Simulation summary

PBE0 predicts that C on Al's site next to Zn on Al's site in alpha-Al2O3 (R-3c) (remark: C_Al–Zn_Al(-3) has rearranged away from the named sites; the host may rearrange around C_Al–Zn_Al(-3); C_Al–Zn_Al(-6) has rearranged away from the named sites; the host may rearrange around C_Al–Zn_Al(-6); C_Al–Zn_Al(-6) may not be converged) has an E(−3/−6) - E_VBM of 7.08 eV.